compound & space group & case & theory & remark & result \\
\hline
PtPdCu2 & - & film with its surfaces parallel to the (110) planes, thickness ~8 Å, Au replacing the outermost Cu atoms & HSEsol & - & computed bandgap 0.00 eV \\
TaMn3 & P3m1 & neutral Ta-on-Mn antisite (site 3 of 5), 36-atom cell & r2SCAN & not the ground state; doubtful & maximum site-projected spin moment 3.543 Bohr magnetons \\
orthorhombic VIr & - & (100) surface, 8.6 Å thick layer & r2SCAN & - & specific surface energy 3.45 J m⁻² \\
Heusler NbNi2Ga & Fm-3m & (110) surface, 4.2 Å film & MS1 & - & electron work function 4.56 eV \\
ordered Mg0.4Cd0.6S0.2Te0.8 & Cm & (010) surface, 4.5 Å thick layer & PBEsol & - & computed bandgap 2.37 eV \\
CoNi7 & Fm-3m & neutral B at an interstitial site (B_i), 32-atom host supercell, Ni-rich regime & SevenNet-0 (machine-learned potential) & - & energy of formation -0.22 eV \\
Na5HCl4 & R-3m & (11-20) surface, 5.8 Å film & HSE06 & - & electron affinity 1.49 eV \\
In7P3As3Sb & Imm2 & Se at the P position (Se_P) (site 2 of 3), 1 out of 6 & HSE06 & doubtful: it includes the strain energy of another functional's geometry & energy of substitution 0.19 eV \\
La6Ga2NO & I4/mmm & - & r2SCAN & - & near-Fermi-level density of states (DOS, window half-width ≈ 0.4 eV) 0.512 states/eV per atom \\
ordered Ga0.4Al0.6As0.4Sb0.6 & R3m & In at the Al position (In_Al) (next to 3 As and 1 Sb), 1 out of 12 & BEEF-vdW & - & energy of substitution 0.20 eV \\
Pd25Ge9 & P-3 & - & PBEsol & - & E_form -0.49 eV per atom \\
Hf4TiSSe9 & Cm & - & vdW-DF3-opt1 & - & E_form -1.35 eV per atom \\
Rh2O3 & Pbcn & - & CHGNet 0.3.0 (machine-learned potential) & - & V/N 10.6 A^3/atom \\
Sr2CaGa2Ge2 & Immm & - & vdW-DF & - & near-Fermi-level density of states (DOS, window half-width ≈ 0.4 eV) 0.299 states/eV per atom \\
B7N4P3 & Cm & atomically thin sheet, layer count 1 & r2SCAN & - & valence band maximum below the vacuum level 4.22 eV \\
Fe2Pd8Au & - & (001) film, about 12 Å thick (on the ordered crystal's own axes), with Ni for the outermost Pd & HSE06 & doubtful: the cells may be in different spin or electronic states, so their differences needn't come from the stated change & electron work function 4.32 eV \\